DFT results

a-InGaZnO4 model prepared by cooling at 3 K/ps, O atom (bonded to 1 In, 1 Ga and 1 Zn at 1.81 to 2.20 Å), defect-free, melt-quenched sample 1 by HSE06 on r2SCAN geometries (remark: such values missed their lab check; a learned potential made the glass; the sign means little, as η is near 1) → oxygen-17 quadrupolar coupling C_Q 4.78 MHz